{"formula": "2H-molybdenum(IV) telluride", "case": "substitutional lead impurity at the molybdenum site", "xc": "DD-RSH-CAM", "remark": "this charge state isn't settled", "distance from the Pb atom to its nearest neighbour, Te (charge +1) [Å]": 2.94, "displacement of the Pb atom from the lattice site (charge +1) [Å]": 0.11, "distance from the Pb atom to its nearest neighbour, Te (charge 0) [Å]": 2.92, "displacement of the Pb atom from the lattice site (charge 0) [Å]": 0.14, "distance from the Pb atom to its nearest neighbour, Te (charge -1) [Å]": 2.92, "displacement of the Pb atom from the lattice site (charge -1) [Å]": 0.18}
{"formula": "tantalum heminitride", "sg": "P-3m1, trigonal", "case": "free-standing (01-11) nanofilm (thickness 0.7 nm), [2-1-10] transport at 300 K, 9 atomic layers, two Ta-terminated surfaces with an as-cut outer Ta–N interlayer distance of 0.18 Å", "xc": "PBEsol on rescaled r2SCAN geometries", "remark": "not checked against measurements", "ballistic conductance per width [G₀/nm]": 4.36, "ballistic conductance per cross-sectional area [×10¹⁵ S/m²]": 0.483, "ratio to the bulk's ballistic conductance per area": 0.698, "ratio to the bulk's conductivity (at the same constant relaxation time)": 0.512}
{"formula": "La-doped antipolar o-HfO2 (Pbca), La on 6.25% of cation sites, 1.56% compensating and 3.12% uncompensated V_O as fractions of O sites", "case": "0 GPa, Hf30La2O61 quasirandom supercell, single configuration", "xc": "r2SCAN+rVV10", "volume per cation site [Å³]": 33.32}
{"formula": "amorphous In-Ga-O with In:Ga = 1:1", "case": "O atom (bonded to 3 In and 1 Ga; to 2 In and 1 Ga without the defect; 3.65 Å from the defect) at an O vacancy (charge +2; the missing O was bonded to 3 In and 1 Ga; nearest metals In at 2.4 Å, In at 2.4 Å, Ga at 2.5 Å, In at 2.6 Å and Ga at 3.1 Å)", "xc": "HSE06 on r2SCAN geometries", "remark": "such values missed their lab check; a learned potential made the glass; includes a lasting rearrangement of the glass", "quadrupole coupling C_Q of ¹⁷O [MHz]": -2.25}
{"formula": "theta-aluminum(III) oxide", "sg": "C2/m, monoclinic", "case": "magnesium-silicon pair (Mg_Al–Si_Al), charge +1, spin 1/2, on the Al site with 4 O at a mean 1.77 Å and the Al site with 6 O at a mean 1.93 Å, about C1 symmetry, nucleus: O with 3 Al at 1.77 to 1.90 Å, 3.09 Å from the atom with the most spin", "xc": "hybrid DFT (HSE06)", "remark": "HSE06, which gave the structure, may spread the hole too far", "net p spin on the atom (in its PAW sphere) [electrons]": 0.020}
{"formula": "fragmentation of surface-bound SiH3CH3 into CH3 and SiH3 adsorbates on Si-terminated Mo3Si(110) after preadsorption of 17.7 × 10¹⁴ F atoms/cm²", "case": "periodic surface cell of 1.35 square nanometres", "xc": "RPBE//rev-vdW-DF2", "remark": "the surface itself rearranges; the layer rearranges into a higher form than its reference, and a lower one may exist; only an estimate, as no saddle converged; it binds differently on the clean surface", "energy of the transition state less that on the clean surface, both relative to the gas [eV]": 4.44}
{"formula": "interstitial O in the near-interface region of the SiO2/GaN(1-100) system", "case": "5.4 Å into the GaN from interface 1, bonded to 4 Ga at charge +2, bonded to 1 Ga + 1 N at charge 0, Fermi level at the VBM of GaN, against O2 molecules", "xc": "HISS", "remark": "one site in one model; includes a wider rearrangement of the stack; the defect moves or rebonds away from this site; not checked against measurements", "formation energy (charge +2) [eV]": -1.85, "formation energy (charge +1) [eV]": -0.26}
{"formula": "amorphous In-Ga-Zn oxide (In:Ga:Zn = 3:2:1)", "case": "12 Zn atoms, defect-free, quenched sample 6", "xc": "HSE06 on r2SCAN geometries", "remark": "such values missed their lab check; a learned potential made the glass", "mean size of the quadrupole coupling C_Q of ⁶⁷Zn (over all) [MHz]": 21.2, "mean size of the quadrupole coupling C_Q of ⁶⁷Zn (over the 7 bonded to 4 O) [MHz]": 20.5, "mean size of the quadrupole coupling C_Q of ⁶⁷Zn (over the 5 bonded to 5 O) [MHz]": 22.2}
{"formula": "O vacancy with added NH near the interface of amorphous SiO2 on amorphous InGaZnO4", "case": "distance from interface 1 into the amorphous InGaZnO4: 6.4 Å", "xc": "hybrid DFT (HSE06)", "remark": "one site in one model; a metastable level; the glass itself may hold the carrier; the passivant doesn't stay bonded at the defect; a nearby site is lower; a lower state of another sort isn't counted; includes a wider rearrangement of the stack; an unsure charge correction; this method missed its lab check", "transition level above valence band of amorphous InGaZnO4 (+6/+5) [eV]": 1.75}
{"formula": "reconstructed bare monoclinic HfO2(001) with O then replaced by 2 Br at 0.9 per nm²", "case": "recoil ejection of Br from the surface, 1.06 nm² slab at 0 K, Br launched along the outward normal from 0.69 Å below the top atom, 3 bonds to substrate Hf", "xc": "RPBE on r2SCAN geometries", "remark": "not checked against measurements", "frozen-atom removal energy (to take neutral Br far away with every atom frozen) [eV]": 4.79}
{"formula": "one Sc adatom on free-standing monolayer h-BN with a four-atom hole (one N and its three neighbours) whose 6 rim atoms each carry one H", "xc": "RPBE on r2SCAN+rVV10 geometries", "remark": "the same calculation in r2SCAN+rVV10 missed its lab check; a lower state that displaces an atom of the sheet isn't counted", "binding energy (at its deepest site, against the free atom, positive if bound) [eV]": -0.07, "energy relative to an adatom on the pristine sheet (at its deepest site) [eV]": 0.01}
{"formula": "IGZO", "sg": "R3m, rhombohedral", "case": "substitutional cobalt impurity at the zinc site, ordered structure, neutral defect with 3 unpaired electrons, defect concentration 1×10²⁰ cm⁻³, T = 300 K, RTA", "xc": "HSE06 (partly with r2SCAN force constants) + T-matrix and Boltzmann transport", "remark": "the same calculation in r2SCAN missed its lab check; leaves out scattering by the defect's spin or reorientation; the real, disordered material conducts heat much less well", "phonon frequency (below which 50% of the heat is carried) [THz]": 1.9, "phonon mean free path (below which 50% of the heat is carried) [nm]": 160}
{"formula": "amorphous In-Ga-O with In:Ga = 1:2", "case": "O atom (bonded to 3 In and 1 Ga; 2.70 Å from the defect) at interstitial H (charge -1; as H on metal; nearest metals Ga at 1.7 Å, In at 1.9 Å, In at 2.4 Å, Ga at 2.9 Å and Ga at 3.4 Å)", "xc": "LAK on r2SCAN geometries", "remark": "such values missed their lab check; a learned potential made the glass; usually not the lowest form at this charge", "quadrupole coupling C_Q of ¹⁷O [MHz]": -2.03}
{"formula": "OH/H-terminated GaAs(110) (one OH on each surface Ga, one H on each surface As)", "case": "band of the O-H stretch of hydrogen-bonded OH bonded to Ga (one mode per cell) at the reacting site after the step O-H* + MoO2Cl2 → O-MoO2Cl* + HCl, slab model with a cell area of 1.4 nm²", "xc": "DFT (PBEsol)", "remark": "not checked against measurements; the product may have lower forms; rough, from few k-points", "infrared intensity (per cell, summed over both in-plane directions) [km/mol]": 1100}
{"formula": "gaseous AsH2(NHtBu)", "case": "name: (tert-butylamino)arsine", "xc": "G0W0@ωB97X-D3(BJ)//ωB97X-D3(BJ)", "binding energy of occupied level 7 (counted from the highest, with levels of like energy grouped) [eV]": 13.3, "binding energy of occupied level 8 (counted from the highest, with levels of like energy grouped) [eV]": 14.1, "binding energy of occupied level 9 (counted from the highest, with levels of like energy grouped) [eV]": 14.4, "binding energy of occupied level 10 (counted from the highest, with levels of like energy grouped) [eV]": 15.3, "binding energy of occupied level 11 (counted from the highest, with levels of like energy grouped) [eV]": 16.1, "binding energy of occupied level 12 (counted from the highest, with levels of like energy grouped) [eV]": 18.3}
{"formula": "gaseous Cr(CO)4(PF3)", "case": "name: tetracarbonyl(trifluorophosphine)chromium", "xc": "binary-encounter-Bethe (BEB) theory on Hartree-Fock orbitals with an ωB97M-V threshold", "remark": "not checked against measurements", "electron-impact ionization rate coefficient (Maxwellian electrons, kT = 2 eV) [m³/s]": 4.8e-16, "electron-impact ionization rate coefficient (Maxwellian electrons, kT = 3 eV) [m³/s]": 2.9e-15, "electron-impact ionization rate coefficient (Maxwellian electrons, kT = 5 eV) [m³/s]": 1.7e-14, "electron-impact ionization rate coefficient (Maxwellian electrons, kT = 10 eV) [m³/s]": 9.4e-14}
{"formula": "amorphous In-Ga-O with In:Ga = 1:5", "case": "O atom (bonded to 3 Ga; 3.70 Å from the defect) at an O vacancy with one H 2.9 Å away (charge -1; as H on metal; the missing O was bonded to 4 Ga; the metals nearest to the vacant site are Ga at 1.4 Å, Ga at 1.5 Å, Ga at 2.4 Å, Ga at 3.5 Å and Ga at 3.8 Å)", "xc": "HSE06 on r2SCAN geometries", "remark": "such values missed their lab check; a learned potential made the glass; metals trap two of the electrons, and in HSE06 such forms are almost never as stable as charge +1", "quadrupole coupling C_Q of ¹⁷O [MHz]": 5.40}
{"formula": "atomic F on the Si-terminated hexagonal MoSi2(10-11) surface", "case": "1.4 F atoms/nm², most stable site", "xc": "rev-vdW-DF2", "largest displacement of a host atom [Å]": 0.16, "strain energy of the host lattice [eV]": 0.12}
{"formula": "(101) surface of α-cristobalite SiO2 with a single-silanol density of 4.9 nm⁻²", "case": "Mn atom (in C3MnO3; bonded to 3 C, and to 2 O of the surface) of the adsorbed product of the step O-H* + Mn(MeCp)(CO)3 → O-Mn(CO)3* + MeCpH, surface coverage 0.61 nm⁻²", "xc": "PBEsol ΔSCF on r2SCAN+rVV10 geometries", "remark": "its lab check passed, but had no case like this; its calibration, in a metal, may not carry over; the product may have lower forms; less sure for a transition metal in a compound", "core-level Mn 2p3/2 binding energy (from the vacuum level of the adsorbate-free surface, calibrated to one measured line) [eV]": 646.82}
{"formula": "hydrogen-terminated silicon (111) with one Si-H bond per top-layer atom", "case": "etch step (*Si)2SiBr2 + HBr(g) → (*Si)SiBr3 + *SiH (HBr breaking the Si-Si back bond; once the site has reacted with 1 HBr), lateral cell size: 1.15 nm²", "xc": "RPBE//r2SCAN+rVV10", "remark": "r2SCAN+rVV10 missed its lab check on barriers; other bonds change too", "activation barrier (from the adsorbed state) [eV]": 2.15, "transition-state energy (relative to the separated reactants) [eV]": 2.19, "reverse barrier [eV]": 0.62, "overall barrier (largest rise from any state to a later one) [eV]": 2.19}
{"formula": "gas-phase dissociation Pt(CO)2(py) → Pt(CO)(py) + CO", "case": "py: pyridine", "xc": "r2SCAN-D4//ωB97X-D3(BJ)", "remark": "not checked against measurements", "bond dissociation energy at 0 K [eV]": 0.90}
{"formula": "the reaction CHNH* → HCN* + H* on Pt(111)", "xc": "harmonic transition-state theory on rev-vdW-DF2", "remark": "this method missed its lab check on barriers", "log10 of the forward rate constant in s⁻¹ (200 °C)": 1.3, "log10 of the forward rate constant in s⁻¹ (300 °C)": 3.4, "log10 of the forward rate constant in s⁻¹ (400 °C)": 4.9, "log10 of the backward rate constant in s⁻¹ (300 °C, per site at unit coverages)": 5.9}
{"formula": "oxidative attack of aqueous H2O2, together with NH3, on the Si–Ge bond of the SiGe model cluster SiH3-GeH3", "case": "3 extra explicit H2O, preassociated etchant at 1 mol/L, multistep oxidation", "xc": "ωB97M-V/C-PCM//B3LYP-D4", "remark": "this method missed its lab check; ωB97M-V's barriers for Ge and SiGe are far above those from measured etch rates", "Gibbs energy barrier at 25 °C (largest rise from the reactants or any minimum reached first) [kJ/mol]": 83.7, "log10 of the Eyring rate per bond in s⁻¹ (25 °C, 1 mol/L of preassociated etchant)": -1.9}
{"formula": "2H-aluminium nitride", "case": "lithium-hydrogen pair (Li_Al–H_i), -1 charge state, C_3v configuration", "xc": "RPBE at r2SCAN's lattice", "bond length H-N (at the defect) [Å]": 1.017, "distance H···N (to the nearest acceptor that the defect's H faces) [Å]": 2.534, "bond length Li-H (at the defect) [Å]": 1.742}